DFT results

Compound; Symmetry; System; Method; Remark; Activation energy for V-vacancy-mediated diffusion at equilibrium under V-rich conditions, referenced to the most stable site [eV]; Equilibrium activation energy for diffusion by the V vacancy mechanism, relative to its most stable site (N-rich limit) [eV]
vanadium nitride; #187; dissolved La, rich limits set by the pure elements or spontaneous vacancies, ignoring other compounds; optB86b-vdW on r2SCAN geometries; "the same calculation in r2SCAN missed its lab check; this route is in doubt"; 5.96; 3.23